DFT results

We ran PET-OMAD-S (machine-learned potential) on Hf2Zr3NbN6 in P-6m2 (remark: without LO-TO splitting) and found that its top optical phonon is 635 cm-1.
We ran DFT-r2SCAN on Al<sub>5</sub>NP<sub>3</sub>Sb in #8 and found that its energy of formation is -0.62 eV/atom.
When LiAgGa2S4 in I-42m (+2.4% biaxial strain in the (001) plane, other dimensions held) is calculated with SevenNet-l3i5 (machine-learned potential) (remark: without LO-TO splitting), the top optical phonon is 340 cm-1.
We ran DFT-PBEsol on In<sub>2</sub>Ga<sub>3</sub>PAs<sub>4</sub> in #160 and found that its volume is 24.3 Å³/atom.
We ran DFT-PBEsol on Br₄CaCs₂I₂Mg in I4/mmm, No. 139 and found that its energy of formation is -1.83 eV/atom.
When BaRaCaSO<sub>6</sub> in #216 is calculated with vdW-DF2, the energy of formation is -2.34 eV/atom.
We ran PET-OMAD-S (machine-learned potential) on Sc<sub>2</sub>HfCdC (scandium hafnium cadmium carbide) in #123 and found that its elastic constant C44 is 71.73 GPa, its Poisson's ratio (Hill average) is 0.220, its longitudinal speed of sound in a polycrystal is 5.361 km/s, its transverse speed of sound in a polycrystal is 3.214 km/s and its elastic Debye temperature is 404.2 K.
When Cs<sub>2</sub>SnF<sub>3</sub>Br in #107 is calculated with DFT (LDA), the energy of formation is -2.45 eV/atom.
When CsBe<sub>4</sub>P<sub>3</sub> (cesium beryllium phosphide) in #123 is calculated with PET-OMat-S (machine-learned potential), the energy of formation is -0.39 eV/atom.
We ran DFT-r2SCAN on the Ba-Pd compound BaPd in #194 and found that its energy of formation is -0.60 eV/atom.
We ran DFT-PBEsol on the Nb-Ni-Pt compound Nb<sub>2</sub>Ni<sub>3</sub>Pt in #5 and found that its energy of formation is -0.38 eV/atom.
We ran DFT-PBEsol on delta-Pd<sub>2</sub>Al<sub>3</sub> and found that its density of states within about 0.2 eV of the Fermi level is 0.234 states/eV per atom.